First-principles data

* a-HfO2 with an OH site density of 6.7 sites/nm², (cyclopentadienyl)tris(dimethylamido)hafnium adsorbed on a full inhibitor layer of pyrrole (bound by pyrrole + OH* → C4H4N* + H2O; 3.3 per nm²), less one molecule per cell,, slab cell with a surface area of 1.19 nm²: rev-vdW-DF2//r2SCAN+rVV10 (remark: not checked against measurements; one patch of a glass that a learned potential made) energy of molecular adsorption, with negative values meaning bound -1.23 eV
* Mo(110)/amorphous Al2O3/Mo(110) with an excess of 6.2 O atoms nm⁻², Al atom (bonded to 4 O at 1.72 to 1.83 Å; 5.0 Å into the amorphous Al2O3 from the electrode's outer plane) in a stack: LAK ΔSCF on r2SCAN geometries (remark: atoms' shifts narrowly missed their lab check; one small model of the interface; the stack has a lower, rebuilt form; the shift's zero is unsure by a few tenths of an eV; the frozen core made Al's shifts 12% off in test molecules) aluminum 2p binding energy minus its average over the amorphous Al2O3 region 3 to 5.5 Å away from the metal -0.16 eV